HISS predicts that N on Si's site near the interface of SiO2 on Si(001) (model 2) (0.8 Å deep in a-SiO$_{2}$, measured from interface 1) (remark: one site in one model; a metastable level in HSE06; includes a wider rearrangement of the stack; the same calculation in HSE06 missed its lab check) has a transition level above valence band of Si (0/-1) of 0.24 eV. r2SCAN gives interstitial H near the interface of HfSiO4 on Si(001) (6.8 Å into the amorphous HfSiO4 from interface 1, the upper (001) face of Si against HfSiO4, bonded to 1 O at charge +1, bonded to 1 Hf at charge -1) (remark: one site in one model; the same calculation in HSE06 missed its lab check) a transition level above valence band of Si (+1/-1) of 0.61 eV. r2SCAN predicts that near-interface H interstitial in HfO$_{2}$/Si(001) (0.1 Å into the amorphous HfO2 from interface 2, the lower (001) face of Si against HfO2, bonded to 1 O at charge +1, bonded to 1 H at charge -1) (remark: one site in one model; one charge is only metastable; its rebonding leaves an atom further out short of a bond; its depth differs with its charge; the same calculation in HSE06 missed its lab check) has a transition level above valence band of Si (+1/0) of 1.03 eV.